r2SCAN run on orthorhombic YbAu [#62] finished: average net Bader charge per Yb atom = 1.40 e, average net Bader charge per Au atom = -1.40 e